[PET-OMat-S (machine-learned potential)] La2 Sb2 Si3 Sn1 (Fmmm) (remark: doubtful: the cell and its end members may not have kept one structure): energy relative to the composition-weighted average of LaSn2Sb and LaSi2Sb in their P4/mmm forms = 35.76 meV per atom